Task: estimate the DFT-PBEsol result for Y3C2 [P-3m1].
Answer: intrinsic (phonon-limited) resistivity along the easy transport direction at room temperature 34.52 μΩ-cm, resistivity anisotropy ρ_max/ρ_min 6.28, phonon-limited electrical resistivity at 77 K from the Ziman formula 6.32 μΩ-cm, temperature coefficient of resistivity (TCR) due to electron-phonon scattering at room temperature 0.399 % per K, Drude transport lifetime τtr at room temperature 20.5 fs and PBEsol plasma energy 2.23 eV

Q: What does DFT-r2SCAN give for Ti2Al3Ge [Amm2, orthorhombic]?
A: The ΔHf is -0.44 eV per atom.